{"formula": "Bi4MgO9", "sg": "P2/c, #13", "xc": "r²SCAN", "nearest-neighbour Bi–O distance [Å]": 2.04, "nearest-neighbour Mg–O distance [Å]": 2.04}
{"formula": "Y5Se", "sg": "Cm, #8", "xc": "r²SCAN", "Se-site Vzz [×10²¹ V/m²]": 6.41, "ηQ(Se)": 0.55}
{"formula": "VRu3Si2", "sg": "P4/mmm, #123", "xc": "r²SCAN", "vanadium site moment [μB]": 1.11}
{"formula": "inverse spinel Ni2FeS4", "sg": "Imma, #74", "xc": "r²SCAN", "E_form [eV/atom]": -0.5}
{"formula": "Sr3RuC4", "sg": "C2/m, #12", "xc": "r²SCAN", "mean atomic volume [A^3/atom]": 19}
{"formula": "Co2ZnAl", "sg": "P4/mmm, #123", "xc": "r²SCAN", "E_form [eV/atom]": -0.2}
{"formula": "Y6ZnSb2", "sg": "P-62m, #189", "xc": "r2SCAN+rVV10", "mean Bader basin volume V_Bader of Y [Å³]": 21.1, "mean Bader basin volume V_Bader of Zn [Å³]": 36.1, "mean Bader basin volume V_Bader of Sb [Å³]": 43.0}
{"formula": "Mg8Pd2Au", "sg": "C2/m, #12", "xc": "r²SCAN", "nearest-neighbour Mg–Pd distance [Å]": 2.68, "nearest-neighbour Mg–Au distance [Å]": 2.75}
{"formula": "Co4AuAl5", "sg": "P4/mmm, #123", "xc": "r²SCAN", "net magnetization [μ_B/atom]": 0.0}
{"formula": "Ag2SiTe3", "sg": "P2_1/c, #14", "xc": "r2SCAN+rVV10 shifted to the HSE06 gap", "calculated offset of the absorption onset above the band gap [eV]": 0.22, "threshold energy for direct absorption of 10 per micrometer [eV]": 2.07, "α_dir(589 nm) [per μm]": 10, "ideal solar cell efficiency for a 0.5 μm thick absorber with direct absorption only [%]": 26.7}
{"formula": "CrRh2Zn", "sg": "Fm-3m, #225", "xc": "r²SCAN", "Im ε_inter at ħω = 0.5 eV": 45, "Im ε_inter at ħω = 0.75 eV": 56, "Im ε_inter at ħω = 1 eV": 54, "Im ε_inter at ħω = 1.25 eV": 50, "Im ε_inter at ħω = 1.5 eV": 39, "Im ε_inter at ħω = 2 eV": 32}
{"formula": "LaRhPdP2", "sg": "P4/nmm, #129", "xc": "r²SCAN", "mean atomic volume [A^3/atom]": 17}